DFT results

- Ga2O3 (amorphous), Ga atom (bonded to 5 O at 1.82 to 2.19 Å), defect-free, quenched sample 3: LAK on r²SCAN geometries (remark: such values missed their lab check; a learned potential made the glass; the sign means little, as η is near 1) NQCC C_Q for Ga-71 21.8 MHz
- PBr⁺ formation from gas-phase PHBr (e⁻ + PHBr → PBr⁺ + H + 2e⁻): ωB97M-V//ωB97X-D3(BJ) (remark: not checked against measurements) thermodynamic energy threshold E_thr at 0 K 11.95 eV
- elementary step Ru(PF2)2(PF3)2* + * → Ru(PF2)(PF3)2* + PF2* on Ru(0001): harmonic transition-state theory on RPBE//rev-vdW-DF2 log₁₀ of the forward rate constant k_f (s⁻¹) at 200 °C 10.5, log₁₀ of the forward rate constant k_f (s⁻¹) at 300 °C 10.9, log₁₀ of the forward rate constant k_f (s⁻¹) at 400 °C 11.1, log10(k_rev/s⁻¹) at 300 °C, per site at unit coverages 9.0
- N,N'-diisopropylacetamidine adsorbed on hydroxylated α-Al2O3(0001), with 15.3 bridging OH per nm², coverage 0.73 per nm², intact: RPBE-D3//r²SCAN+rVV10 (remark: not checked against measurements) binding energy to the surface (negative if bound) -0.94 eV
- monoclinic HfO2, B substituting for Hf, charge +1, spin 1, about C1 symmetry, nucleus: B with 3 O at 1.36 to 1.40 Å and 1 Hf at 2.55 Å, part of the defect, 3.08 Å from the atom with the most spin: PBEsol on HSE06 geometries (remark: a lower, rearranged state exists) isotropic ¹¹B hyperfine coupling constant -0.25 MHz, ¹¹B anisotropic hyperfine constant b (A∥ = a + 2b) -0.22 MHz, nuclear quadrupole coupling constant of ¹¹B 3.13 MHz, atomic spin population (Voronoi partitioning) -0.001 electrons
- amorphous phase of In-Ga-Zn-O with 1:1:2 cation stoichiometry, O atom (neighbours Ga at 1.83 Å (which has 3 O), Ga at 1.84 Å (4 O), Zn at 2.05 Å (4 O); 3.64 Å from the defect) at an O vacancy (charge +1; the missing O was bonded to 1 In, 1 Ga and 2 Zn; nearest metals Zn at 2.2 Å, Ga at 2.3 Å, In at 2.5 Å, Zn at 2.7 Å and Zn at 2.9 Å): LAK on r²SCAN geometries (remark: not checked against measurements; a learned potential made the glass; this form is never the stable one in HSE06) one-third of the trace of the ¹⁷O hyperfine tensor -65.2 MHz, oxygen-17 principal hyperfine parameter A of smallest magnitude -49.5 MHz, ¹⁷O HFC tensor principal value of intermediate magnitude -49.7 MHz, oxygen-17 principal hyperfine parameter A of largest magnitude -96.4 MHz
- O vacancy in a stack of monoclinic HfO2(001) sandwiched between TiN(111) electrodes, 2.1 Å from the electrode's outer plane at interface 1, at a site bonded to 2 Hf + 1 Ti, 6.3×10¹³ per cm²: HSE06 (remark: one site in one model) electron transfer to the electrode from the defect (QTAIM/Bader), number of electrons -0.04
- InGaZnO4 (P2/m), interstitial Ga, with its cations ordered, net spin 1 μB at charge +2 and 0 μB at charge +1, in a metastable form at charge +2: HISS (remark: one charge is never the lowest (negative U); the same atoms are lower as another defect) ΔQ (+2/+1) 1.77 amu^½ Å, largest atomic displacement between the +2 and +1 charge states 0.12 angstrom
- gas-phase reaction ZnCl(NMe2) → ZnCl + NMe2: ωB97M(2)//PBE0-D3(BJ) (remark: not checked against measurements) BDE_298 285.7 kJ/mol
- gas-phase ligand exchange between MoO2Br2 and Al(CH3)3 to form MoO2(CH3)Br and Al(CH3)2Br: transition-state theory with Eckart tunneling on ωB97M-V//ωB97X-D3(BJ) (remark: not checked against measurements; overstated, as the saddle lies below the reactants) log10(k_∞/cm³ molecule⁻¹ s⁻¹) at 100 °C -11.5, log10(k_∞/cm³ molecule⁻¹ s⁻¹) at 200 °C -12.3, log10(k_∞/cm³ molecule⁻¹ s⁻¹) at 300 °C -12.8, log10(k_∞/cm³ molecule⁻¹ s⁻¹) at 400 °C -13.1
- amorphous phase of In-Ga-Zn-O with 1:1:4 cation stoichiometry, O atom (of a hydroxyl; neighbours Ga at 1.88 Å (which has 4 O), Zn at 2.05 Å (5 O), Zn at 2.24 Å (5 O); H at 1.010 Å; 1.01 Å from the defect) at interstitial H (charge +1; as a hydroxyl; nearest metals Zn at 2.3 Å, Ga at 2.4 Å, Ga at 2.7 Å, Zn at 2.8 Å and Zn at 3.2 Å): r²SCAN ΔSCF (remark: a learned potential made the glass; includes a lasting rearrangement of the glass; without the cell's charged background, about 0.2 eV higher per unit of positive charge) oxygen 1s core-level binding energy minus its mean value in the film without defects 1.54 eV
- a-Ta2O5 with a surface OH coverage of 4.7 per nm², reaction [C2H3O2]* + MoCl5 → Cl* + [C2H3O2]MoCl4* at a full inhibitor layer of acetic acid (bound by AcOH + OH* → C2H3O2* + H2O; 3.9 per nm²), 1.27 nm² cell: r²SCAN+rVV10 (remark: not checked against measurements; in the adsorbed product the ligand only bridges to the surface; one patch of a glass that a learned potential made; other bonds change too; the slab has a lower form) ΔE, separated reactants → adsorbed products -1.57 eV
- C-type Y2O3, Ta substituting for Y, on the 24d site with 6 O neighbours at a mean 2.28 Å: DD-RSH-CAM (remark: spin-orbit coupling matters here, and is left out; less sure for a partly filled d or f shell; the carriers may be the host's own; a charge may not be stable; the host's gap may be too wide) E(0/-1) - E_VBM 6.26 eV, E_CBM - E(0/-1) 0.82 eV
- Cu (Fm-3m), solute element Mo at the (111)-oriented free surface, unreconstructed, with the B step (close-packed, with a triangular microfacet), on the vicinal (332) surface with terraces 11.7 Å wide, one Mo per 7.6 Å of step, with Mo attached to the step as an adatom: RPBE on rescaled PBEsol geometries (remark: relaxed with another moment than this method's) atomic magnetic moment of molybdenum 3.1 Bohr magnetons
- fluorine incorporated in place of oxygen in an amorphous oxide of In, Ga and Zn in the atomic ratio 3:1:1, at an O site originally bonded to Zn at 2.00 Å, Zn at 2.06 Å, In at 2.12 Å, In at 2.21 Å: DD-PBE0 (remark: a learned potential made the glass; not checked against measurements; one site in one model) ΔE_rxn of O vacancy filling (½F2 reference, charge 0 → +1, E_F = E_C, negative when favored) -4.64 eV, ΔE_rxn of O vacancy filling (½F2 reference, charge +2 → +1, E_F = E_C, negative when favored) -4.88 eV
- gaseous SbH2(OEt), name: ethoxodihydridoantimony: ωB97M-V//ωB97X-D3(BJ) ΔE for cation relaxation from the neutral equilibrium structure -0.90 eV
- polar Pca2₁ Hf0.5Zr0.5O2 with cation-site fractions of 12.5% Ga and 12.5% Ta, stress-free, one quasi-random Hf12Zr12Ga4Ta4O64 cell, single domain, axis 1 the long one and 3 along the polarization as counted from fluorite: LDA (remark: not checked against measurements; functionals disagree widely) piezoelectric constant e33 -1.86 C/m2
- clean iridium (111) surface, HfCl4 adsorbed, 1.02 nm² cell: r²SCAN+rVV10 molecular adsorption energy (negative if bound) -2.29 eV
- a-In-Ga-O (cation ratio In:Ga = 1:5), H atom (neighbours Ga at 1.63 Å (which has 3 O), In at 2.19 Å (4 O); nearest O at 2.57 and 2.79 Å) at an O vacancy holding one H (charge 0; as H on metal; the missing O was bonded to 1 In and 2 Ga; nearest metals In at 1.9 Å, Ga at 2.0 Å, Ga at 2.3 Å, Ga at 3.2 Å and Ga at 3.6 Å): r2SCAN (remark: not checked against measurements; a learned potential made the glass; this form is never the stable one in HSE06) isotropic part of the ¹H hyperfine tensor 180 MHz, principal value of A(¹H) with the smallest magnitude 172 MHz, intermediate-magnitude principal value of the ¹H hyperfine tensor 173 MHz, principal ¹H hyperfine coupling constant of greatest magnitude 195 MHz
- Be/Ge co-substituted wurtzite AlN with cation-site fractions of 16.7% Be and 16.7% Ge, stress-free, one quasi-random Al32Be8Ge8N48 cell: LDA (remark: the same calculation in r2SCAN+rVV10 missed its lab check) high-frequency dielectric constant perpendicular to the c axis 4.77, optical dielectric constant along the c-axis 4.99
- VSi2 (P6222), Cu on Si's site: RPBE (remark: not checked against measurements) defect formation energy relative to the lowest-energy Cu site at the V-rich limit where a native defect becomes spontaneous 0.00 eV, defect formation energy relative to the lowest-energy Cu site at the Si-rich limit where a native defect becomes spontaneous 2.22 eV, ΔE_f relative to the most stable Cu site (midpoint chemical potentials) 0.00 eV
- one Ru atom on free-standing monolayer 1H-WSe2 with one Se vacancy in the upper face: r²SCAN+rVV10 (remark: this method missed its lab check) adsorption energy at the most stable site, relative to the isolated atom (positive = bound) 4.98 eV, ΔE_TS for atom permeation, referenced to the gas-phase atom -1.27 eV, ΔE at the most stable site vs. bulk Ru 1.69 eV, ΔE_TS for passing through the sheet (ref. bulk Ru) 5.40 eV, energy change from an adatom on the pristine sheet to the most stable site -2.80 eV, energy of the penetration transition state referenced to the adatom on the pristine sheet 0.91 eV
- RuSi (Pm-3m), vacant Si site: RPBE (remark: the same calculation in r2SCAN missed its lab check on diffusion in compounds) defect formation energy (effective), E_f^eff, for the on-stoichiometry crystal at 300 °C 0.66 eV
- clean Si(001)-2×1, reaction SiH3Cl(g) → SiH2Cl* + H* (dissociative adsorption) at neighbouring atoms of two dimers in one row (bare Si and bare Si), 2.36 nm² cell: r²SCAN+rVV10 (remark: not checked against measurements; the path was followed in a higher electronic state) overall reaction energy, from the separated reactants to the product -2.28 eV
- TiN (100), bare, reaction [C4H9S]* + Mo(NtBu)2(NMe2)2 → NMe2* + [C4H9S]Mo(NtBu)2(NMe2) (Mo(NtBu)2(NMe2)2 = bis(tert-butylimido)bis(dimethylamido)molybdenum) at a full inhibitor layer of butanethiol (bound by BuSH → C4H9S* + ½ H2; 5.6 per nm²), less one molecule per cell,, 1.78 nm² cell, gas at 10 Pa: transition-state theory on optB88-vdW//r²SCAN+rVV10 (remark: not checked against measurements; from a constrained structure, not a true saddle; its electronic state is in doubt; the reference layer relaxed to a lower form; with estimated vibrations) log10[k(250 °C)/s⁻¹] for the adsorbed precursor state reacting -49.5
- Mo(110), with half a layer of O in threefold hollows (2×1), O atom (bonded to C and Hf, and to 2 Mo of the surface) of intact adsorbed Hf(OMe)4, coverage 0.89 per nm²: RPBE ΔSCF on r²SCAN+rVV10 geometries (remark: its lab check passed, but had no case like this) O 1s core-level binding energy relative to E_F (calibrated against one experimental peak) 531.45 eV
- [La(NH2)]⁺ → [NH2]⁺ + La (gas phase): ωB97M-V//ωB97X-D3(BJ) (remark: not checked against measurements; an atom's spin-orbit lowering may be too small) dissociation energy at 0 K 9.90 eV
- a-In-Ga-O (cation ratio In:Ga = 3:1), In atom (bonded to 5 O at 2.06 to 2.28 Å), defect-free, quenched sample 3: HSE06 on r²SCAN geometries (remark: such values missed their lab check, which had only other elements; a learned potential made the glass) C_Q (e²qQ/h) of ¹¹⁵In -246 MHz
- 2H-WSe2 (P63/mmc), Be substituting for W: r²SCAN+rVV10 Be–Se nearest-neighbour bond length for charge 0 2.16 angstrom, off-center distance of the Be dopant, charge state 0 0.81 angstrom, Be–Se nearest-neighbour bond length for charge -1 2.15 angstrom, off-center distance of the Be dopant, charge state -1 0.77 angstrom
- Sc-doped layered hexagonal GaN (33.3% of cation sites, layers held flat), clamped to the wurtzite phase's (0001) plane at +1% biaxial strain, one quasi-random Ga32Sc16N48 cell: r²SCAN+rVV10 mean atomic charge of Ga from Bader analysis 1.68 e, mean atomic charge of Sc from Bader analysis 1.88 e, mean atomic charge of N from Bader analysis -1.75 e
- aqueous [PO3(OH)]²⁻, tetrahedral, singlet: ωB97M-V/SMD//B3LYP-D4 with no outer waters lowest Wiberg bond index (WBI) among the phosphorus–oxo bonds 1.00, max WBI(P–O_oxo) 1.01, WBI(P–OH) 0.62
- gaseous IrCp(CNMe)⁺, doublet, cation of: (cyclopentadienyl)(methyl isocyanide)iridium: ωB97X-D3(BJ) zero point energy (ZPE) 3.623 eV